DFT results

| Formula | Symmetry | System | Theory | Remark | Result |
|---|---|---|---|---|---|
| Cu2TiSTe2 | C2/m | - | HSE | - | calculated E_g (direct) 0.762 eV |
| hexagonal tungsten monocarbide | P6̄m2, no. 187 | shear strain of +4.5% between the [0001] and [112̄0] directions | HSE | without LO-TO splitting | highest Γ-point phonon frequency 682 1/cm |
| TiHf₂N | P6₃/mmc, no. 194 | - | r²SCAN | - | DOS within ~0.2 eV of E_F 0.786 states/eV per atom |
| TiCaSb₂ | R3m, no. 160 | - | LAK | - | calculated energy band gap 0.0 eV |
| PtSn₂HfS₈ | C2/m, no. 12 | (100) in-plane biaxial strain of +3%, no out-of-plane cell relaxation | HSE | without LO-TO splitting | highest Γ-point phonon frequency 334 1/cm |
| LaCuO2 | P63/mmc | +0.5% biaxial strain in the (0001) plane | r²SCAN | - | energy difference ΔE with respect to the unstrained lattice 0.393 meV atom⁻¹; mean in-plane stress σ_∥ (positive = tensile) 0.860 GPa |
| Zn2STe | R3m | - | PET-MAD-S 1.6 (machine-learned potential) | without LO-TO splitting | highest Γ-point phonon frequency 324 1/cm |
| AgSF₆ | Fm3̄m, no. 225 | - | LDA | - | DOS within ~0.2 eV of E_F 0.141 states/eV per atom; arithmetic mean of the Voigt and Reuss shear moduli 13.01 GPa; Hill Young's modulus E_H 36.59 GPa; elastic stiffness constant C11 144.0 GPa; elastic stiffness constant C12 25.00 GPa; elastic stiffness constant C44 0.99 GPa |